Computed values

## amorphous Al2O3 with 7.2 OH per nm², surface Al atom (bonded to 5 O, and to N of the adsorbate; 1.9 Å below the adsorbate-free surface's top heavy atom) beside intact adsorbed EtNH2, coverage 0.90 per nm²
HSE06 ΔSCF on r2SCAN+rVV10 geometries results
remark: one small patch, and a learned potential made the glass; the surface is metastable, as it has a lower form
core-level Al 2p3/2 binding-energy shift (relative to the substrate's own line): 0.52 eV

## rhombohedral LaAlO$_3$ (space group R$\bar{3}$c, No. 167), H–H defect pair (H$_{i}$–H$_{i}$), q = 0
r2SCAN meta-GGA results
remark: such values missed their lab check
initial-state O 1s binding-energy shift from the perfect crystal (mean over 2 atoms 2.0 Å from the defect's centre): 0.07 eV
initial-state O 1s binding-energy shift from the perfect crystal (mean over 2 atoms 2.1 Å from the defect's centre): -0.17 eV
initial-state O 1s binding-energy shift from the perfect crystal (mean over 2 atoms 3.1 Å from the defect's centre): 0.02 eV
initial-state O 1s binding-energy shift from the perfect crystal (mean over 2 atoms 3.3 Å from the defect's centre): 0.02 eV
initial-state O 1s binding-energy shift from the perfect crystal (mean over 4 atoms 4.2 Å from the defect's centre): 0.14 eV

## amorphous In$_2$O$_3$, O atom (bonded to 3 In; 2.81 Å from the defect) at two interstitial H from a split H2 (charge 0; as one H on metal and a hydroxyl; the metals nearest to either H are In at 1.9 Å, In at 2.1 Å, In at 2.6 Å, In at 2.6 Å and In at 3.1 Å)
LAK on r2SCAN geometries results
remark: such values missed their lab check; a learned potential made the glass; includes a lasting rearrangement of the glass
quadrupole coupling C_Q of ¹⁷O: 2.49 MHz

## gaseous MgH(NEt2), name: (diethylamido)hydridomagnesium
ωB97M-V//ωB97X-D3(BJ) results
N 2p share of the orbital emptied by vertical ionization: 76 %
H 1s share of the orbital emptied by vertical ionization: 18 %
root-mean-square radius of the orbital emptied by vertical ionization: 1.5 Å

## bond scission of adsorbed CHF$_2$ that gives CF$_2$* and H* on rhodium (100)
non-spin-polarized r2SCAN+rVV10//rev-vdW-DF2 in VASP results
remark: the same calculation in rev-vdW-DF2 missed its lab check; these minima needn't be the lowest
forward barrier from the local minimum just before the transition state: 0.124 eV
reverse barrier from the local minimum just after the transition state: 0.875 eV

## a-HfO$_2$ (6.7 OH/nm²), one impact of a neutral 25 eV Ar atom, normal incidence, impact line 1.81 Å from a H atom 0.8 Å below the top and 1.95 Å from an O atom 1.2 Å below the top, slab at 0 K
r2SCAN molecular dynamics results
remark: not checked against measurements; one trajectory, not a mean; a learned potential made the glass
number of the slab's bonds left broken: 0.00

## HfZrO$_4$ (space group Pc, No. 7), Ta–La defect pair (Ta$_{Hf}$–La$_{Hf}$), polar orthorhombic phase, Hf and Zr in alternate (001) planes, charge -1, spin 1/2, about C1 symmetry, nucleus: O with 1 Ta at 1.97 Å, 1 Zr at 2.08 Å and 1 La at 2.40 Å, 1.97 Å from the atom with the most spin
PBEsol on HSE06 geometries results
isotropic ¹⁷O hyperfine coupling a: 3.83 MHz
axial ¹⁷O hyperfine coupling b (A∥ = a + 2b): -3.62 MHz
quadrupole coupling eQVzz/h of ¹⁷O: 1.97 MHz
net spin on the atom (in its Voronoi cell): 0.045 electrons

## ZB GaAs, Si–Cu defect pair (Si$_{As}$–Cu$_{Ga}$), most stable geometry for each charge state
HSE06 hybrid DFT results
remark: the pair may not be bound
transition level above the valence band top at a hydrostatic volume change of -1.5% (-2/-3): 1.366 eV
transition level above the valence band top at -2% biaxial strain in the (001) plane in the most favourable orientation (-2/-3): 1.312 eV

## β-Ga$_2$O$_3$ (space group C2/m, No. 12), vacancy–Ti defect pair (V$_{Ga}$–Ti$_{Ga}$), most stable geometry for each charge state
HSE06 hybrid DFT results
remark: its two charges lie on unlike sites or axes; not checked against measurements
transition level above valence band (0/-2): 1.69 eV
pressure coefficient of the transition level's height above the valence band (0/-2): 19 meV/GPa
pressure coefficient of the transition level's depth below the conduction band (0/-2): 27 meV/GPa

## NiSi$_2$ (space group Fm$\bar{3}$m, No. 225), O in an interstitial position, most stable position, O coordination: 2 Si + 1 Ni, O precursor: H$_2$O, by-product: H$_2$
PBEsol on rescaled r2SCAN geometries results
remark: not checked against measurements
solution energy (without zero-point energy): 1.65 eV
solution energy (with zero-point energy from r2SCAN): 1.45 eV

## reactant adduct in the vapor-phase ligand-exchange step Pt(CH$_2$CHCH$_2$)$_2$ + Si$_2$H$_6$ → PtH(CH$_2$CHCH$_2$) + CH$_2$CHCH$_2$SiH$_2$SiH$_3$, multiplicity: singlet
r2SCAN-D4//ωB97X-D3(BJ) results
remark: not checked against measurements
enthalpy at 298 K relative to the separated reactants: -43.9 kJ/mol

## dissociation of adsorbed SiClN(CH$_3$)$_2$ into adsorbed SiN(CH$_3$)$_2$ and Cl on Ni/Si-terminated NiSi(010) (b < a < c setting)
harmonic transition-state theory on optB88-vdW//rev-vdW-DF2 results
remark: the same calculation in rev-vdW-DF2 missed its lab check on barriers
log10 of the forward rate constant in s⁻¹ (200 °C): 5.2
log10 of the forward rate constant in s⁻¹ (300 °C): 6.5
log10 of the forward rate constant in s⁻¹ (400 °C): 7.5
log10 of the backward rate constant in s⁻¹ (300 °C, per site at unit coverages): 7.2